First-principles data

According to transition-state theory on rev-vdW-DF2//r2SCAN+rVV10 (no better than guessing on published processes), the initial uptake of tricarbonyl(trimethylenemethane)ruthenium after the inhibitor aniline (100 Pa; a full layer wherever it stays) on bare Ru(0001) surface relative to amorphous SiO₂ with 4.1 OH nm⁻² (precursor at 10 Pa) (remark: this method missed its lab check on sticking probabilities; first steps on ideal surfaces, not a film's selectivity; one patch of a glass that a learned potential made; the limits are for a further step that takes 1 s or no time; the reference surface relaxed to a lower form; the slab has a lower form; this approach missed its lab check on selectivity; uptake on Ru(0001) may be too high) has a lower estimate of log10 of the relative uptake rate, Ru(0001) vs. SiO₂, at T = 250 °C of 7.9, a lower estimate of log10 of the relative uptake rate, Ru(0001) vs. SiO₂, at T = 350 °C of 7.5, an upper end of the range of log10(rate on Ru(0001) / rate on SiO₂) for uptake at 250 °C of 10.3 and an upper end of the range of log10(rate on Ru(0001) / rate on SiO₂) for uptake at 350 °C of 11.6.